First-principles data

sodium ytterbium selenide (NaYbSe2) (R-3m, no. 166) by DFT-r2SCAN => largest sphere-integrated spin magnetisation 0.67 μB
Li3CrF6 (Pna21) by r²SCAN+U => volume 9.9 Å3/atom